Calculated properties

AM05 gives a neutral vacant indium site in InKP (No. 12) (36-atom cell) (remark: doubtful) a net spin magnetic moment per cell of 0.461 Bohr magnetons and a largest single-site spin moment (m_max) of 0.144 Bohr magnetons.

r2SCAN meta-GGA predicts that Pt substituting for Ni in CoNi2Cu3Al6 (Cmmm) (1 in 4) (remark: doubtful) has a net spin magnetic moment per cell of 1.869 Bohr magnetons and a largest single-site spin moment (m_max) of 1.004 Bohr magnetons.

DFT (PBEsol) predicts that a nitrogen-for-oxygen substitution (site 2 of 4) in KIO₃ (No. 146) (1 in 24) has a net spin magnetic moment per cell of 1 Bohr magnetons and a largest single-site spin moment (m_max) of 0.571 Bohr magnetons.

r2SCAN meta-GGA gives an aluminum-for-silicon substitution in Mn₂WSi (No. 123) (1 in 8) (remark: doubtful) a net spin magnetic moment per cell of 0.326 Bohr magnetons and a largest single-site spin moment (m_max) of 0.031 Bohr magnetons.

BEEF-vdW gives a tungsten-for-bismuth substitution (next to 3 S) in Bi₃Te₂S (No. 164) (4.17% W) (remark: doubtful: the moment doesn't fit the electron count, so bands are partly filled on this k-mesh) a net spin magnetic moment per cell of 2.327 Bohr magnetons and a largest single-site spin moment (m_max) of 0.956 Bohr magnetons.

revPBE0 predicts that a neutral Sb vacancy (site 1 of 2) in Zr3Pd4Sb4 (I-42m) (33-atom cell) (remark: doubtful) has a net spin magnetic moment per cell of 0.500 Bohr magnetons and a largest single-site spin moment (m_max) of 0.093 Bohr magnetons.

N12 gives a manganese-for-aluminum substitution in D0c AlPt₃ (1 in 8) a net spin magnetic moment per cell of 4.353 Bohr magnetons and a largest single-site spin moment (m_max) of 3.669 Bohr magnetons.

r²SCAN0 gives V substituting for W (next to 6 Se) in W3MoSe3Te5 (P3m1) (1 in 9) (remark: doubtful) a net spin magnetic moment per cell of 1 Bohr magnetons and a largest single-site spin moment (m_max) of 1.759 Bohr magnetons.

vdW-DF2 predicts that a neutral vacant lanthanum site in double perovskite MoLa₂LiO₆ (40-atom cell) has a net spin magnetic moment per cell of 1.002 Bohr magnetons and a largest single-site spin moment (m_max) of 0.674 Bohr magnetons.

r2SCAN meta-GGA gives Re substituting for Ti in ilmenite NiTiO3 (R-3) (1 in 8) (remark: not the ground state; doubtful: the run may have ended in a false, metastable or unconverged electronic or spin state) a net spin magnetic moment per cell of 15 Bohr magnetons.

DFT-LDA gives Bi substituting for Si in CaAlSiO4F (C2/c) (1 in 4) a net spin magnetic moment per cell of 1 Bohr magnetons and a largest single-site spin moment (m_max) of 0.235 Bohr magnetons.

mBEEF gives In substituting for Ta (3-fold site) in Ba5Ta4O15 (P-3m1) (1 in 4) a net spin magnetic moment per cell of 2.002 Bohr magnetons and a largest single-site spin moment (m_max) of 0.581 Bohr magnetons.

TM predicts that a selenium-for-chlorine substitution in a sheet of AlInCl₆ (1 in 24) has a net spin magnetic moment per cell of 1 Bohr magnetons and a largest single-site spin moment (m_max) of 0.538 Bohr magnetons.

r²SCAN-L gives a chlorine-for-oxygen substitution (site 1 of 4) in Nb₂LuLaO₈ (No. 3) (1 in 16) a net spin magnetic moment per cell of 1 Bohr magnetons and a largest single-site spin moment (m_max) of 0.694 Bohr magnetons.

LDA+U gives a lithium-for-germanium substitution in rutile GeO₂ (1 in 8) (remark: doubtful: the moment doesn't fit the electron count, so bands are partly filled on this k-mesh) a net spin magnetic moment per cell of 1.966 Bohr magnetons and a largest single-site spin moment (m_max) of 0.257 Bohr magnetons.

r2SCAN meta-GGA predicts that a manganese-for-silicon substitution in chalcopyrite ZnSiP₂ (1 in 10) has a net spin magnetic moment per cell of 3 Bohr magnetons and a largest single-site spin moment (m_max) of 3.339 Bohr magnetons.

HSE06 hybrid DFT predicts that a neutral vacant phosphorus site (site 1 of 4) in Al₃NP₂ (No. 156) (48-atom cell) (remark: doubtful) has a net spin magnetic moment per cell of 1 Bohr magnetons.

r2SCAN meta-GGA gives a nitrogen-for-oxygen substitution in UOTe (No. 129) (1 in 8) a net spin magnetic moment per cell of 15.12 Bohr magnetons and a largest single-site spin moment (m_max) of 2.076 Bohr magnetons.

DFT (PBEsol) predicts that a neutral germanium-on-tellurium antisite in Ba₄GeTeI₂ (No. 10) (32-atom cell) (remark: doubtful: the moment doesn't fit the electron count, so bands are partly filled on this k-mesh) has a net spin magnetic moment per cell of 1.675 Bohr magnetons and a largest single-site spin moment (m_max) of 0.280 Bohr magnetons.

AM05 gives a niobium-for-titanium substitution in TiK₂Br₄I₂ (No. 12) (1 in 4) a net spin magnetic moment per cell of 0.999 Bohr magnetons and a largest single-site spin moment (m_max) of 0.668 Bohr magnetons.

r2SCAN meta-GGA gives an arsenic-for-selenium substitution in RuBa₂O₂Se₂ (No. 12) (12.5% As) a net spin magnetic moment per cell of 7 Bohr magnetons and a largest single-site spin moment (m_max) of 1.241 Bohr magnetons.

DFT-LDA predicts that a cadmium-for-aluminum substitution in AlFe₂Mn (No. 139) (1 in 8) (remark: doubtful: the moment doesn't fit the electron count, so bands are partly filled on this k-mesh) has a net spin magnetic moment per cell of 15.22 Bohr magnetons and a largest single-site spin moment (m_max) of 2.046 Bohr magnetons.

PBEsol+SOC gives a tungsten-for-vanadium substitution in tetragonal scheelite VBiO₄ (No. 88) (1 in 4) a net spin magnetic moment per cell of 0.904 Bohr magnetons, a largest single-site spin moment (m_max) of 0.307 Bohr magnetons and a largest magnitude of the atomic orbital moment μ_L of 0.012 Bohr magnetons.

DFT (PBEsol) gives a neutral Ga vacancy (site 3 of 6) in Ga6P3As2Sb (Pmm2) (24-atom cell) (remark: doubtful) a net spin magnetic moment per cell of 0.006 Bohr magnetons and a largest single-site spin moment (m_max) of 0.001 Bohr magnetons.

DD-RSH-CAM gives a chlorine-for-oxygen substitution (site 1 of 3) in triclinic double perovskite MoMgSr₂O₆ (1 in 24) (remark: doubtful) a net spin magnetic moment per cell of 1 Bohr magnetons.

r²SCAN+rVV10 predicts that a neutral iron interstitial in FeMgRb₂H₆ (No. 164) (60-atom cell) has a net spin magnetic moment per cell of 4 Bohr magnetons and a largest single-site spin moment (m_max) of 2.519 Bohr magnetons.

HSE06 hybrid DFT gives a neutral vacant cadmium site in Cd₂CaCs₂S₄ (No. 12) (36-atom cell) (remark: doubtful) a net spin magnetic moment per cell of 2 Bohr magnetons.

AM05 predicts that an iridium-for-germanium substitution (site 3 of 3) in triclinic CaGe₂O₅ (1 in 8) has a net spin magnetic moment per cell of 1 Bohr magnetons and a largest single-site spin moment (m_max) of 0.567 Bohr magnetons.

r²SCAN+rVV10 gives a neutral vacant oxygen site (4-fold site) in MoCu₂O₅ (No. 12) (32-atom cell) a net spin magnetic moment per cell of 6 Bohr magnetons and a largest single-site spin moment (m_max) of 0.648 Bohr magnetons.

r2SCAN meta-GGA predicts that a neutral vacant strontium site (site 1 of 2) in GaRuSr₄O₈ (No. 65) (28-atom cell) (remark: not the ground state) has a net spin magnetic moment per cell of 4 Bohr magnetons and a largest single-site spin moment (m_max) of 1.244 Bohr magnetons.

HSE06 hybrid DFT predicts that a cadmium-for-gallium substitution (next to 1 As and 3 P) in Ga₃P₂As (No. 186) (1 in 24) (remark: doubtful) has a net spin magnetic moment per cell of 0.000 Bohr magnetons and a largest single-site spin moment (m_max) of 0.000 Bohr magnetons.

DFT (PBEsol) predicts that a calcium-for-tin substitution in pyrite-type SnO₂ (1 in 16) has a net spin magnetic moment per cell of 2 Bohr magnetons and a largest single-site spin moment (m_max) of 0.156 Bohr magnetons.